Simulation summary

r²SCAN predicts that Pt and Sn on each other's sites in fluorite-type PtSn2 in Fm-3m (charge: 0) has a formation energy of a close antisite pair of 2.05 eV.
r²SCAN predicts that Au/Rh site exchange in monoclinic Au3Rh2Ba8 in C2/m, No. 12 (charge: 0) has a formation energy of a close antisite pair of -0.18 eV.
r²SCAN gives Al and Ti on each other's sites in Ti2AlC MAX phase in P63/mmc (charge: 0) a formation energy of a close antisite pair of 3.07 eV.
r²SCAN+rVV10 gives Cd/Cu site exchange in stannite SnCdCu2Te4 (charge: 0) a formation energy of a close antisite pair of 0.18 eV.
r²SCAN gives Cd and Mg on each other's sites in MgCdS2 in R3m (charge: 0) a formation energy of a close antisite pair of -0.05 eV.
r²SCAN+U gives F/Mn site exchange in tetragonal manganese tetrafluoride in I4_1/a, No. 88 (charge: 0) (remark: ends as another defect, in which an exchanged atom lies far from the site that it was given) a formation energy of a close antisite pair of 5.72 eV.
r²SCAN gives Ga and P on each other's sites in wurtzite GaP in P63mc (charge: 0) a formation energy of a close antisite pair of 3.08 eV.
r²SCAN predicts that Co/Pt site exchange in L10 PtCo (charge: 0) has a formation energy of a close antisite pair of 0.51 eV.
r²SCAN predicts that Ge/Si site exchange in orthorhombic Mg2GeSiN4 in Pmn2_1, No. 31 (charge: 0) has a formation energy of a close antisite pair of 0.13 eV.
r²SCAN predicts that Ir/Sr site exchange in hexagonal Ir3Sr5O12 in P-62m, No. 189 (charge: 0) has a formation energy of a close antisite pair of 3.48 eV.
r²SCAN gives Al/Ga site exchange in orthorhombic AlGaN2 in Pmc2_1, No. 26 (charge: 0) a formation energy of a close antisite pair of 0.02 eV.
r²SCAN+rVV10 predicts that Au/Ba site exchange in tetragonal Au2BaS2 in I4_1/amd, No. 141 (charge: 0) has a formation energy of a close antisite pair of 2.37 eV.
r²SCAN predicts that Li/Ta site exchange in ferroelectric lithium tantalate in R3c, No. 161 (charge: 0) has a formation energy of a close antisite pair of 2.20 eV.
r²SCAN gives S/Se site exchange in cubic Zn4Se3S in P-43m, No. 215 (charge: 0) a formation energy of a close antisite pair of -0.03 eV.
r²SCAN gives Ba/Zn site exchange in tetragonal ZnBaPF in P4/nmm, No. 129 (charge: 0) a formation energy of a close antisite pair of 5.58 eV.
r²SCAN gives Mo/Sc site exchange in orthorhombic scandium molybdate (charge: 0) a formation energy of a close antisite pair of 4.67 eV.
r²SCAN predicts that Ge/Si site exchange in tetragonal Hg2GeSiP4 in I-4, No. 82 (charge: 0) has a formation energy of a close antisite pair of 0.03 eV.
r²SCAN predicts that Sn and Zn on each other's sites in chalcopyrite ZnSnN2 in I-42d (charge: 0) has a formation energy of a close antisite pair of 1.20 eV.
r²SCAN predicts that Pt/Zr site exchange in cubic Pt2Zr4N in Fd-3m, No. 227 (charge: 0) has a formation energy of a close antisite pair of 2.18 eV.
r²SCAN gives Ca and Ru on each other's sites in Ca2RuO4 in Pbca (charge: 0) a formation energy of a close antisite pair of 2.34 eV.
r²SCAN+rVV10 predicts that Ge and In on each other's sites in InGeS3 in P-31m (charge: 0) has a formation energy of a close antisite pair of 2.15 eV.
r²SCAN gives Hf/Zr site exchange in tetragonal ZrHf3O8 in I-42m, No. 121 (charge: 0) (remark: Another defect let the crystal relax to a form that is 22 meV per atom lower, so the crystal is unstable at 0 K, and these numbers are for the undistorted form) a formation energy of a close antisite pair of 0.00 eV.
r²SCAN gives Pb/Zr site exchange in orthorhombic lead zirconate (charge: 0) a formation energy of a close antisite pair of 2.51 eV.
r²SCAN predicts that Ca/Sr site exchange in tetragonal PtLaCa2Sr in P4/mmm, No. 123 (charge: 0) has a formation energy of a close antisite pair of 0.22 eV.
r²SCAN predicts that Mg and Sn on each other's sites in MgSnO3 in R3c (charge: 0) has a formation energy of a close antisite pair of 0.81 eV.
r²SCAN gives Ag/Pd site exchange in tetragonal Ag3Pd12Mn in P4/mmm, No. 123 (charge: 0) a formation energy of a close antisite pair of -0.05 eV.
r²SCAN+rVV10 gives Al/La site exchange in cubic antiperovskite AlLa3N (charge: 0) a formation energy of a close antisite pair of 3.74 eV.
r²SCAN gives Ba/Ca site exchange in rhombohedral RhCaBa3O6 in R-3c, No. 167 (charge: 0) a formation energy of a close antisite pair of 2.12 eV.
r²SCAN predicts that Cu/Sn site exchange in hexagonal SnCuLa3S7 in P6_3, No. 173 (charge: 0) has a formation energy of a close antisite pair of 2.58 eV.
r²SCAN gives S/Se site exchange in monoclinic Sc6P3Se2S in C2/m, No. 12 (charge: 0) a formation energy of a close antisite pair of 0.00 eV.
r²SCAN+rVV10 gives Mn and Te on each other's sites in pyrite-type MnTe2 in Pa-3 (charge: 0) (remark: ends as another defect, in which an exchanged atom lies far from the site that it was given) a formation energy of a close antisite pair of 3.98 eV.
r²SCAN predicts that Sn/Zr site exchange in tetragonal SnZr3O8 in I-42m, No. 121 (charge: 0) (remark: Another defect let the crystal relax to a form that is 2 meV per atom lower, so the crystal is unstable at 0 K) has a formation energy of a close antisite pair of 0.12 eV.